* monoclinic PrSc3(BO3)4 (11-1) surface, terminated by 3 O, with ScO beneath: r²SCAN (remark: 4f levels left out) occupied surface-state level above the bulk VBM 0.57 eV, offset of the empty surface band minimum below the bulk CBM 0.10 eV, direction-averaged surface stress (tensile positive) 1.4 N/m